Computed values

formula; symmetry; case; functional; remark; result
Ga6As5Sb; Pm; Al substituting for Ga (site 2 of 6), 1 in 24; DD-PBE0; -; "computed maximum gap around the Fermi energy 0.455 eV; computed HOMO-LUMO gap 0.455 eV"
La₂Ni₄SbAs₃; P4̄m2, no. 115; Si_Sb center, 1 in 4; hybrid DFT (HSE06); doubtful: it includes the strain energy of another functional's geometry; substitutional energy -0.44 eV
Fe4PdNi7; P-1; (001) surface, 18.4 Å film; DFT (r2SCAN); -; γ_surf 2.28 J m-2
L12 TaRh₃; -; Sn_Ta center, 1 in 8; r2SCAN+SOC; -; density of electronic states g(E) within roughly 0.4 eV on either side of the Fermi level 0.605 states/eV per atom
Mg₂YNi; -; (001) thin film, about 12 Å thick (on the ordered crystal's own axes), with In for the outermost Mg; DFT-PBEsol; -; "avg. NN distance r_NN 2.697 Å; thickness between the outermost atoms 11.15 Å; distance from a substituent to the closest unsubstituted atom of the slab 2.576 Å"
Mo₂RhNi; Pmmm, no. 47; (110) surface plane, 4.4 Å film; DFT-PBEsol; -; computed band gap 0.00 eV
Ba2CoN2; I4/mmm; (001) surface, 6.3 Å film; DFT (r2SCAN); doubtful; ionisation energy 1.55 eV
MgCo₆SbAs₃; P6̄m2, no. 187; neutral Mg_Co center (4-fold site), 33-atom cell; DFT (r2SCAN); -; "density of electronic states g(E) within roughly 0.4 eV on either side of the Fermi level 0.500 states/eV per atom; spin polarization near the Fermi level -4.21 %; total spin moment m_s of the cell 13.83 Bohr magnetons; largest atomic spin magnetic moment 1.329 Bohr magnetons"